Computed values

compound	system	theory	remark	result
initially clean Si(100)-p(2×2) (asymmetric dimers) with 1.7 HBr/nm² added	recoil ejection of H from the surface, individual trajectory of hydrogen recoiling perpendicularly outward from 0.64 Å below the slab's highest atom, initial kinetic energy 3.7 eV, 1 H–Si bond to the surface, 0 K, 1.18 nm² cell	r2SCAN molecular dynamics	-	potential energy gained by the system at time 2.14 fs 1.11 eV; potential energy gained by the system at time 4.96 fs 2.51 eV; potential energy gained by the system at time 9.24 fs 3.13 eV; potential energy gained by the system at time 15.34 fs 3.38 eV
hydroxylated monoclinic HfO2(-111), with 2.3 terminal OH, 2.3 bridging OH and 2.3 H2O per nm²	one impact of a neutral 25 eV Ar atom, projectile launched perpendicular to the surface, aimed to miss hydrogen at height 0.2 Å by 1.16 Å and oxygen at depth 0.3 Å by 1.18 Å, 0 K substrate, negative depths lie above the highest host atom	r2SCAN molecular dynamics	the total energy wasn't well conserved; one trajectory, not a mean	potential energy gained by the system at time 1.2 fs -0.02 eV; potential energy gained by the system at time 7.1 fs 0.08 eV; potential energy gained by the system at time 13 fs 1.03 eV; potential energy gained by the system at time 19 fs 3.91 eV; potential energy gained by the system at time 26.1 fs 4.90 eV; potential energy gained by the system at time 33.9 fs 3.80 eV
initially bare Mo(100), then modified (added F: 2.5 per nm²)	recoil ejection of MoF from the surface, kick along the outward normal to the group MoF as a whole with ligands that it shared with its neighbours, which has 9 Mo-Mo and 1 F-Mo bonds to the surface and whose Mo lies 1.67 Å below the highest atom, 0.79 nm² cell at 0 K, one trajectory after a recoil of 7.908 eV	r2SCAN molecular dynamics	-	potential energy gained by the system at time 167.4 fs 6.31 eV; potential energy gained by the system at time 216.43 fs 6.70 eV